Simulation summary

O interstitial near the amorphous HfO2/amorphous In2O3 interface, a-HfO2, 2.4 Å from interface 1, neighbours 1 Hf + 2 O at q = +2, 2 Hf + 2 In at q = -2
functional: HSE
remark: one site in one model; the defect moves or rebonds away from this site; this method missed its lab check
effective correlation energy U (charge 0): 1.28 eV
effective correlation energy U (charge -1): -1.05 eV

HCOOH adsorbed on Mo(110) precovered with 2.3 (EtCp) per nm², 1.75 nm² cell
functional: optB88-vdW//rev-vdW-DF2
remark: the same calculation in rev-vdW-DF2 missed its lab check on clean surfaces
adsorption energy (negative if bound): -1.56 eV